Simulation summary

Compound; Symmetry; System; Method; Surface energy [J/m²]
ErPtSi; Pnma; (301) surface; DFT (r2SCAN); 1.67
Pt4Si; #129; (112) surface; DFT (r2SCAN); 1.72
CaPtSi; #198; (111) surface; DFT (r2SCAN); 1.33
Sc5Pt9Si7; P-6; (12-31) surface; DFT (r2SCAN); 1.71